DFT results

amorphous In-Zn oxide (In:Zn = 1:1), Zn atom (bonded to 4 O; 3.48 Å from the defect) at an O vacancy holding one H (charge -1; as H on metal; the missing O was bonded to 2 In and 1 Zn; nearest metals In at 1.6 Å, In at 1.8 Å, Zn at 2.3 Å, In at 3.2 Å and In at 3.3 Å); r²SCAN (remark: such values missed their lab check; a learned potential made the glass; the structure isn't a minimum in HSE06; it may ionize in a larger cell; metals trap two of the electrons, and in HSE06 such forms are almost never as stable as charge +1); ⁶⁷Zn quadrupole coupling constant (C_Q) -22.8 MHz; quadrupole asymmetry parameter η 0.88